Calculated properties

LAK gives AuCd-type MoPt a V/N of 15.6 Å³ per atom.